{"compound": "BaGaNbO₅", "space_group": "C2/c, no. 15", "system": "valence-band holes", "method": "r²SCAN + SOC", "Seebeck coefficient at 300 K (doping 1e+18 per cm³) [μV/K]": 710, "Seebeck coefficient at 300 K (doping 1e+19 per cm³) [μV/K]": 512, "Seebeck coefficient at 300 K (doping 1e+20 per cm³) [μV/K]": 315, "Seebeck coefficient at 300 K (doping 1e+21 per cm³) [μV/K]": 127}